Computed values

Task: estimate the PBE result for the (010) ordered Na<sub>0.5</sub>Li<sub>0.5</sub>H<sub>2</sub>N surface (space group Fdd2, no. 43) (film 8.4 angstroms in thickness).
Answer: ionization energy 3.90 eV

Task: estimate the HSE03 result for the (100) tetragonal ZrO<sub>2</sub> surface (film 7.2 angstroms in thickness) (remark: doubtful: the cells may differ in a second way, such as a distortion that only some of them made, so their differences needn't come from the stated change).
Answer: ionization energy 6.90 eV

Q: What does PBE give for the (0001) surface of α-quartz GeO2 (space group P3221) (9.5 Å film)?
A: The ionization energy is 8.23 eV.

Q: What does PBE give for the (11-20) Al<sub>2</sub>O<sub>3</sub> surface (space group R-3, no. 148) (film 9.6 angstroms in thickness)?
A: The ionization energy is 7.30 eV.

Task: estimate the LDA result for the (11-20) surface of InAlP2 (space group P3m1) (10.0 Å film).
Answer: ionization energy 5.63 eV

Task: estimate the PBE+D3 result for a sheet of BiSb3Te6.
Answer: ionization energy 4.83 eV

Q: What does r2SCAN+rVV10 give for a sheet of CdCl2-type CoCl2 (space group R-3m) (3 layers)?
A: The ionization energy is 6.87 eV.

Task: estimate the LDA result for the (010) SiO<sub>2</sub> surface (space group Pna2<sub>1</sub>, no. 33) (film 14.2 angstroms in thickness).
Answer: ionization energy 8.40 eV
Experimentally, SiO2 (amorphous) has an ionisation energy of 9.4 eV.

Q: What does r2SCAN+D3(BJ)-ATM give for a 2D form of GeSSe?
A: The ionization energy is 6.06 eV.

Q: What does r2SCAN give for a sheet of HfZrPtS6?
A: The ionization energy is 6.67 eV.

Task: estimate the HSE06@PBE result for the (100) anatase HfO<sub>2</sub> surface (film 8.0 angstroms in thickness).
Answer: ionization energy 7.92 eV

Task: estimate the vdW-DF-cx result for a sheet of SnGeS2Se2 (space group Pm) (1 layer) (remark: doubtful).
Answer: ionization energy 5.86 eV

Task: estimate the PBE result for the (0001) surface of GaAlO3 (space group R-3) (13.4 Å film).
Answer: ionization energy 6.54 eV

Task: estimate the PBE0@PBE result for the (11-20) ordered Cd<sub>0.75</sub>Zn<sub>0.25</sub>Se<sub>0.5</sub>Te<sub>0.5</sub> surface (space group P3m1, no. 156) (film 11.1 angstroms in thickness).
Answer: ionization energy 6.23 eV

Task: estimate the optB88-vdW result for the (11-20) wurtzite GaP surface (film 3.8 angstroms in thickness).
Answer: ionization energy 5.82 eV
Experiment gives GaP (F-43m) an ionisation energy of 6.01 eV.

Task: estimate the PBE result for the (11-20) ordered Mg<sub>0.5</sub>Zn<sub>0.5</sub>O surface (space group P3m1, no. 156) (film 9.9 angstroms in thickness).
Answer: ionization energy 5.76 eV